Calculated properties

| crystal | space group | system | method | remark | result |
|---|---|---|---|---|---|
| W3MoSe6Te2 | Imm2 | neutral Mo-on-W antisite (next to 6 Se), 24-atom cell, from the pure elements | DFT-PBEsol | doubtful: it includes the strain energy of another functional's geometry | E_f -0.36 eV |
| TaO2 | P2_1/c | - | DFT-r2SCAN | - | heat of formation -2.85 eV/atom |
| ScOF | Fddd | neutral F monovacancy, 48-atom simulation cell | DFT-r2SCAN | - | total magnetization of the cell 1 μB; highest spin moment of any atom 0.119 μB |
| SnPO3F | P2_1/c | 2D sheet, 2L | DFT-r2SCAN | - | ionization potential 6.72 eV |